Calculated properties

Within r2SCAN, Ca₃Pt₇Cu₂ (R3̄m, no. 166) is found to have a mean imaginary part of the interband dielectric function from 800 to 2500 nm of 39.
CeRu₃B₂ (P6/mmm, no. 191) was studied in r2SCAN, where its mean imaginary part of the interband dielectric function from 800 to 2500 nm equals 42.
Rh₂ZrSn (Pmmn, no. 59) was studied in r2SCAN, where its mean imaginary part of the interband dielectric function from 800 to 2500 nm equals 21.
NiPd3Ga2 (Ibam) was studied in r2SCAN, where its mean imaginary part of the interband dielectric function from 800 to 2500 nm equals 19.